An O atom (bonded to 1 In, 1 Ga and 1 Zn; 2.04 Å from the defect) at interstitial H (charge +1; as a hydroxyl; nearest metals Zn at 2.3 Å, Ga at 2.4 Å, In at 2.6 Å, Ga at 3.0 Å and In at 3.0 Å) in In-Ga-Zn oxide (amorphous, 3:2:1 metal atomic ratio) was studied in HSE06 on r2SCAN geometries (remark: such values missed their lab check; a learned potential made the glass), where its ¹⁷O quadrupole coupling constant (C_Q) equals -4.40 MHz. An O atom (bonded to 1 In, 1 Ga and 2 Zn; 2.24 Å from the defect) at interstitial H (charge -1; as H on metal; nearest metals Zn at 1.6 Å, In at 1.9 Å, Zn at 2.4 Å, Zn at 2.5 Å and Ga at 2.9 Å) in amorphous In-Ga-Zn oxide (In:Ga:Zn = 2:1:3) was studied in HSE06 on r2SCAN geometries (remark: such values missed their lab check; a learned potential made the glass; usually not the lowest form at this charge), where its ¹⁷O quadrupole coupling constant (C_Q) equals 1.40 MHz. Within r²SCAN, an O atom (bonded to 1 In and 3 Zn; 3.20 Å from the defect) at an O vacancy holding one H (charge +1; as H on metal; the missing O was bonded to 4 Zn; nearest metals Zn at 1.9 Å, Zn at 2.0 Å, Zn at 2.1 Å, Zn at 2.7 Å and Zn at 3.4 Å) in amorphous In-Zn mixed oxide with a molar In-to-Zn ratio of 1:3 (remark: such values missed their lab check; a learned potential made the glass) is found to have a ¹⁷O quadrupole coupling constant (C_Q) of -1.79 MHz and an electric field gradient asymmetry parameter of 0.68. Within LAK on r2SCAN geometries, an O atom (bonded to 1 In, 1 Ga and 1 Zn; 2.44 Å from the defect) at an O vacancy with one H 2.1 Å away (charge -1; as H on metal; the missing O was bonded to 2 Ga and 1 Zn; the metals nearest to the vacant site are Ga at 1.4 Å, Ga at 1.4 Å, Zn at 2.1 Å, In at 3.1 Å and Zn at 3.1 Å) in In-Ga-Zn oxide (amorphous, 1:1:2 metal atomic ratio) (remark: such values missed their lab check; a learned potential made the glass; metals trap two of the electrons, and in HSE06 such forms are almost never as stable as charge +1) is found to have a ¹⁷O quadrupole coupling constant (C_Q) of 4.85 MHz. Within LAK on r2SCAN geometries, an O atom (bonded to 3 Ga at 1.84 to 1.96 Å) in Ga2O3 (amorphous) (quenched structure 5, no defects) (remark: such values missed their lab check; a learned potential made the glass) is found to have a ¹⁷O quadrupole coupling constant (C_Q) of 5.67 MHz. An O atom (bonded to 1 Ga and 3 Zn; 3.37 Å from the defect) at interstitial H (charge -1; as a hydroxyl; nearest metals Zn at 2.4 Å, Ga at 2.4 Å, Zn at 2.5 Å, Zn at 2.6 Å and Ga at 2.6 Å) in amorphous In-Ga-Zn oxide (In:Ga:Zn = 1:3:6) was studied in HSE06 on r2SCAN geometries (remark: such values missed their lab check; a learned potential made the glass; metals trap two of the electrons, and in HSE06 such forms are almost never as stable as charge +1; includes a lasting rearrangement of the glass), where its ¹⁷O quadrupole coupling constant (C_Q) equals 2.83 MHz. Within LAK on r2SCAN geometries, an O atom (bonded to 1 In and 3 Zn; 3.91 Å from the defect) at an O vacancy (charge +2; the missing O was bonded to 2 In and 1 Zn; nearest metals Zn at 2.2 Å, In at 2.6 Å, In at 2.6 Å, Zn at 2.9 Å and In at 3.1 Å) in In-Ga-Zn oxide (amorphous, 3:1:2 metal atomic ratio) (remark: such values missed their lab check; a learned potential made the glass) is found to have a ¹⁷O quadrupole coupling constant (C_Q) of 3.36 MHz. Within r2SCAN with semicore states, an O atom (bonded to 3 In and 1 Ga at 1.87 to 2.39 Å) in amorphous In-Ga oxide (In:Ga = 1:1) (defect-free, quenched sample 7) (remark: such values missed their lab check; a learned potential made the glass) is found to have a ¹⁷O quadrupole coupling constant (C_Q) of -3.36 MHz. An O atom (bonded to 1 In and 2 Ga; 2.77 Å from the defect) at interstitial H (charge -1; as H on metal; nearest metals Ga at 1.6 Å, In at 1.9 Å, Ga at 2.9 Å, Ga at 3.3 Å and In at 3.6 Å) in amorphous In-Ga mixed oxide with a molar In-to-Ga ratio of 1:2 was studied in LAK on r2SCAN geometries (remark: such values missed their lab check; a learned potential made the glass; usually not the lowest form at this charge), where its ¹⁷O quadrupole coupling constant (C_Q) equals 4.67 MHz. Within LAK on r2SCAN geometries, an O atom (bonded to 2 Ga and 2 Zn; 3.27 Å from the defect) at an O vacancy with one H 3.9 Å away (charge -1; as H on metal; the missing O was bonded to 2 Ga and 1 Zn; the metals nearest to the vacant site are Zn at 1.2 Å, Ga at 1.8 Å, Ga at 2.2 Å, Zn at 3.1 Å and Zn at 3.6 Å) in In-Ga-Zn oxide (amorphous, 1:3:2 metal atomic ratio) (remark: such values missed their lab check; a learned potential made the glass; metals trap two of the electrons, and in HSE06 such forms are almost never as stable as charge +1; includes a lasting rearrangement of the glass) is found to have a ¹⁷O quadrupole coupling constant (C_Q) of 2.12 MHz. Within LAK on r2SCAN geometries, an O atom (bonded to 2 In and 1 Ga; 3.72 Å from the defect) at an O vacancy holding two H (charge +2; as one H on metal and a hydroxyl; the missing O was bonded to 2 In, 1 Ga and 1 Zn; nearest metals Zn at 2.0 Å, In at 2.2 Å, In at 2.3 Å, Ga at 2.5 Å and In at 3.4 Å) in In-Ga-Zn oxide (amorphous, 1:2:1 metal atomic ratio) (remark: such values missed their lab check; a learned potential made the glass) is found to have a ¹⁷O quadrupole coupling constant (C_Q) of 5.04 MHz. Within LAK on r2SCAN geometries, an O atom (bonded to 1 In and 2 Zn at 1.92 to 2.17 Å) in amorphous In-Zn oxide (In:Zn = 2:1) (defect-free, quenched sample 3) (remark: such values missed their lab check; a learned potential made the glass) is found to have a ¹⁷O quadrupole coupling constant (C_Q) of -1.91 MHz.